DFT results

Q: What does hybrid DFT (HSE06) give for a scandium–magnesium defect pair (Sc$_{\mathrm{Si}}$–Mg$_{\mathrm{Si}}$) in 4H-SiC (space group P6$_3$mc) (4H polytype, charge 0, spin 3/2, on the hexagonal site of Si and the quasi-cubic site of Si, about Cs symmetry, nucleus: Si with 4 C at 1.82 to 1.89 Å, 1.82 Å from the atom with the most spin, mean of 2 alike) (remark: the ground state is unsure; the isotropic part lacks core polarization)?
A: The weakest principal silicon-29 hyperfine coupling is 9.42 MHz, the intermediate-magnitude principal value of the ²⁹Si hyperfine tensor is 9.74 MHz and the largest-magnitude principal component of A(²⁹Si) is 10.2 MHz.